Calculated properties

With DD-RSH-CAM, we obtain for interstitial K in BN [F-43m] (remark: this charge state isn't settled) a K–B nearest-neighbour bond length for charge -1 of 1.81 angstrom.